Simulation summary

Ga on the Ge site (Ga_Ge) in monoclinic Al₂Ge₂O₇ (C2/c, monoclinic) (in the growth limit that most favours this defect) was studied in r²SCAN with HSE06 band edges, where its formation energy with Fermi level in mid gap equals 0.93 eV.